First-principles data

- Mg3S2Se (space group #156): PW91 atomic volume 24.8 Å³ per atom